Calculated properties

1. Si occupying one C site near the interface between (1-100)-oriented 4H-SiC and its SiO2 overlayer, in 4H-SiC, d = 5.6 Å from interface 1, site CN = 4 (Si): DFT-HSE06 (remark: one site in one model; this method missed its lab check) defect level (+1/0) above EV of 4H-SiC 0.42 eV, +1/0 charge-transition level with respect to the 4H-SiC CBM, positive below it 2.72 eV, E(+1/0) − EV, with EV of amorphous SiO2 2.58 eV, conduction band minimum of amorphous SiO2 minus the (+1/0) charge transition level 4.90 eV